{"compound": "Q³ α-cristobalite SiO2(101) surface (4.9 SiOH nm⁻²)", "system": "band of the skeletal bend at C bonded to three C and O (mixed with the skeletal bend at Hf bonded to two Cl and three O; rock of CH3 bonded to C; one mode per cell) at the reacting site after the step O-HfCl3* + tBuOH → O-HfCl2(OtBu)* + HCl (earlier: HfCl4 binds at O-H and loses Cl as HCl), 1.6 nm² cell", "method": "PBEsol", "remark": "not checked against measurements; the product may have lower forms; rough, from few k-points", "infrared intensity (per cell, summed over both in-plane directions) [km/mol]": 11}
{"compound": "OH-terminated monoclinic HfO2(001) (7.6 bridging OH nm⁻²)", "system": "band of the Mo-Cl stretch of Cl bonded to Mo (one mode per cell) at the reacting site before the step O-H* + O-MoO2Cl* → (O)2MoO2* + HCl (earlier: MoO2Cl2 binds at O-H and loses Cl as HCl), 1.1 nm² cell", "method": "PBEsol", "remark": "not checked against measurements; less sure, as it couples to atoms that were held; rough, from few k-points", "infrared intensity (per cell, summed over both in-plane directions) [km/mol]": 100}
{"compound": "Si(111) with adsorbed H covering the rest of the surface", "system": "band of the Si-Si stretch of SiH3 bonded to Si (mixed with the Si-Si stretch of SiH2 bonded to two Si; motion of the slab's own bonds; one mode per cell) at the reacting site after the step Si2H6(g) → Si2H5* + H* (at two neighbouring top atoms (bare Si and bare Si)), 1.2 nm² cell", "method": "PBEsol", "remark": "not checked against measurements; the product may have lower forms; less sure, as it couples to atoms that were held; rough, from few k-points", "infrared intensity (per cell, summed over both in-plane directions) [km/mol]": 0.3}
{"compound": "amorphous InGaZnO4 surface with 6.9 OH groups per nm²", "system": "band of the bend of OH bonded to Ga and In (the lower in wavenumber of 2 such; one mode per cell) at the reacting site before the step O-AlCl2* + H2O → O-AlCl(OH)* + HCl (earlier: AlCl3 monomer binds at O-H and loses Cl as HCl), 1.2 nm² cell", "method": "PBEsol", "remark": "not checked against measurements; one small patch, and a learned potential made the glass", "infrared intensity (per cell, field normal to the surface) [km/mol]": 4.4}
{"compound": "AlN(10-10) with 1 ML OH atop surface Al and 1 ML H atop surface N (one per site)", "system": "band of the O-H stretch of weakly hydrogen-bonded OH bonded to Al (3 modes per cell) at the reacting site before the step O-H* + SiMe3(NMe2) → O-SiMe3* + HNMe2, 0.9 nm² cell", "method": "PBEsol", "remark": "not checked against measurements; rough, from few k-points", "infrared intensity (per cell, summed over both in-plane directions) [km/mol]": 520}
{"compound": "clean Ru(0001) surface", "system": "band of the rock of CH3 bonded to C (mixed with the O-C stretch of CH bonded to two C and O; the 2nd highest in wavenumber of 4 such; one mode per cell) at the reacting site after the step AlMe2(OiPr) → AlMe(OiPr)* + Me*, 1.0 nm² cell", "method": "r²SCAN+rVV10", "remark": "not checked against measurements; the product may have lower forms", "infrared intensity (per cell, field normal to the surface) [km/mol]": 9.7}
{"compound": "clean Mo(110) surface", "system": "band of the rock of CH3 bonded to In and Mo (the higher in wavenumber of 2 such; one mode per cell) at the reacting site after the step InMe3 → InMe2* + Me*, 1.1 nm² cell", "method": "r²SCAN+rVV10", "remark": "not checked against measurements; the product may have lower forms", "infrared intensity (per cell, field normal to the surface) [km/mol]": 0.0}
{"compound": "hydroxylated α-Al2O3(0001) surface with 15.3 bridging OH groups per nm²", "system": "band of the O-H stretch of hydrogen-bonded OH bonded to two Al (the higher in wavenumber of 2 such; one mode per cell) at the reacting site after the step O-SiMe3* + ZnEt2 → O-ZnEt* + SiMe3Et (earlier: SiMe3(NMe2) binds at O-H and loses NMe2 as HNMe2), 1.4 nm² cell", "method": "rev-vdW-DF2", "remark": "not checked against measurements; the product may have lower forms", "infrared intensity (per cell, field normal to the surface) [km/mol]": 0.9}
{"compound": "β-phase Si3N4 (0001) surface with areal densities of 6.0 NH2/nm² and 6.0 NH/nm²", "system": "band of the N-H stretch of weakly hydrogen-bonded NH2 bonded to Hf and Si (mixed with the antisymmetric N-H stretch of hydrogen-bonded NH2 bonded to Hf and Si; the higher in wavenumber of 2 such; one mode per cell) at the reacting site after the step N-H* + HfI4 → N-HfI3* + HI, 1.5 nm² cell", "method": "PBEsol", "remark": "not checked against measurements; the product may have lower forms", "infrared intensity (per cell, field normal to the surface) [km/mol]": 21}